DFT results

Task: estimate the DFT-PBEsol result for Na$_2$PtSe$_2$ in Cmc2$_1$, no. 36 (+2.4% uniaxial strain parallel to [010]) (remark: without LO-TO splitting).
Answer: maximum zone-center phonon frequency (no LO-TO splitting) 227 cm^-1

Task: estimate the DD-r2SCANH result for Li$_2$Ga$_2$S$_3$Se in C2, no. 5 ([001]–[010] shear strain: +2.25%).
Answer: theoretical E$_g$ 4.66 eV

Task: estimate the DFT-PBEsol result for HfRhPtAl in I$\bar{4}$m2, no. 119.
Answer: cell volume per atom 15.5 Å^3/atom

Task: estimate the optB88-vdW result for RuCu4 in I4/mmm (remark: doubtful: it includes the strain energy of another functional's geometry).
Answer: formation energy per atom 0.15 eV per atom

Q: What does DFT-PBEsol give for Mg$_2$Sn$_4$BiAs$_3$ in Cm, no. 8?
A: The N(E) within ~0.4 eV of E$_F$ is 0.331 states/eV per atom.

Task: estimate the PBEsol+DMFT result for Mn$_2$OsSi in F$\bar{4}$3m, no. 216 (remark: not the ground state).
Answer: largest long-lived d-shell local moment in the paramagnetic state 2.916 Bohr magnetons and largest unscreened (instantaneous) d-shell local moment 3.210 Bohr magnetons

Q: What does DFT-PBEsol give for Cd$_2$AlNO$_2$ in Cmc2$_1$, no. 36?
A: The formation energy per atom is -1.25 eV per atom.

Task: estimate the DFT (r2SCAN) result for Zr$_4$Ag$_4$Al$_3$Ga in Imm2, no. 44.
Answer: formation energy per atom -0.34 eV per atom

Task: estimate the vdW-DF3-opt1 result for CoSbTe in P213.
Answer: cell volume per atom 20.1 Å^3/atom

Q: What does MACE-MPA-0 (machine-learned potential) give for Zr$_3$SiSe in Cmcm, no. 63?
A: The min. optical phonon freq. at Γ (imag. as negative) is 59.73 cm^-1.

Q: What does DFT (r2SCAN) give for Ba$_2$Cu$_2$MnO$_2$Se$_2$ in I4/mmm, no. 139 (remark: without LO-TO splitting)?
A: The maximum zone-center phonon frequency (no LO-TO splitting) is 415 cm^-1.

Task: estimate the r2SCAN+D3(BJ) result for RbScF$_2$BrCl in I4/mmm, no. 139.
Answer: ε(0) 6.9

Task: estimate the hybrid DFT (HSE06) result for Ba$_3$SrO$_8$ in Imm2, no. 44 (remark: doubtful: the cell and its end members may not have kept one structure).
Answer: ΔE$_{mix}$ vs. Cmcm SrO$_2$ and Cmcm BaO$_2$ 12.66 meV/atom

Q: What does DFT-PBEsol give for Ca$_2$CuSi in Fm$\bar{3}$m, no. 225?
A: The N(E) within ~0.2 eV of E$_F$ is 0.455 states/eV per atom, the mean Fermi velocity ⟨v$_F$⟩ is 5.133 10⁵ m/s, the polarization-averaged intraband plasma energy is 4.276 eV and the ρ$_{0λ}$ averaged over transport directions is 15.04 10⁻¹⁶ Ω m².

Q: What does Stillinger-Weber (force field) give for Hg$_5$S$_3$Te$_2$ in Imm2, no. 44 (remark: without LO-TO splitting)?
A: The maximum zone-center phonon frequency (no LO-TO splitting) is 341 cm^-1.

Task: estimate the hybrid DFT (HSE06) result for Al$_2$SiTe in I$\bar{4}$2d, no. 122 ([001]–[100] shear strain: +1.5%).
Answer: theoretical direct band gap 1.572 eV, energy relative to the unstrained structure 0.759 meV/atom and σ$_{shear}$ 0.616 GPa

Task: estimate the DFT (r2SCAN) result for HfV$_2$O$_4$ in Imma, no. 74.
Answer: conduction-band effective mass 1.03 m_0

Q: What does N12-SX give for Mg$_2$HgZn$_3$S$_6$ in P3m1, no. 156?
A: The theoretical E$_g$ is 2.18 eV.

Q: What does hybrid DFT (HSE06) give for TaAl$_2$W$_3$ in P4/mmm, no. 123?
A: The bulk modulus is 225 GPa.

Task: estimate the ωB97X result for CuHg$_2$AlSe$_4$ in I$\bar{4}$, no. 82.
Answer: theoretical E$_g$ 4.98 eV

Task: estimate the HISS result for cubic perovskite CaSnO$_3$.
Answer: theoretical direct band gap 6.047 eV

Task: estimate the DFT (r2SCAN) result for CsRbGe$_2$F$_6$ in Pm, no. 6.
Answer: cell volume per atom 21.3 Å^3/atom

Q: What does hybrid DFT (HSE06) give for Zn$_2$Ga$_3$AlO$_8$ in R$\bar{3}$m, no. 166 (biaxially strained by -1.5% in the (0001) plane)?
A: The theoretical direct band gap is 5.012 eV.

Q: What does hybrid DFT (HSE06) give for Co$_2$AlGa$_2$ in P$\bar{3}$m1, no. 164?
A: The formation energy per atom is -0.08 eV per atom.

Q: What does hybrid DFT (HSE06) give for Zr6Zn2AlIn3 in I4mm?
A: The N(E) within ~0.4 eV of E$_F$ is 0.548 states/eV per atom.

Task: estimate the DFT-PBEsol result for Cd$_3$HgSb$_4$P$_4$ in R3m, no. 160.
Answer: formation energy per atom 0.13 eV per atom

Task: estimate the DFT (r2SCAN) result for HfTiN$_2$ in I4$_1$/amd, no. 141.
Answer: cell volume per atom 10.7 Å^3/atom

Q: What does DFT-PBEsol give for Ga$_5$N$_3$As$_2$ in R3m, no. 160 (biaxially strained by -2% in the (10$\bar{1}$0) plane)?
A: The cell volume per atom is 15.0 Å^3/atom.

Q: What does DFT (r2SCAN) give for Zr$_2$VFe$_3$ in R$\bar{3}$m, no. 166 (at 12 GPa) (remark: doubtful)?
A: The cell volume per atom is 14.1 Å^3/atom.

Task: estimate the DD-r2SCANH result for Pb$_2$Hg$_4$Se$_3$S$_3$ in P1, no. 1 (biaxially strained by +1% in the (001) plane).
Answer: theoretical direct band gap 2.224 eV

Task: estimate the DFT-PBEsol result for SrMgAgSn$_2$ in F222, no. 22.
Answer: cell volume per atom 25.8 Å^3/atom

Task: estimate the SevenNet-0 (machine-learned potential) result for Ca$_4$As$_2$BrI in R$\bar{3}$m, no. 166 ([11$\bar{2}$0]–[1$\bar{1}$00] shear strain: +3%).
Answer: energy relative to the unstrained structure 1.423 meV/atom and σ$_{shear}$ 0.502 GPa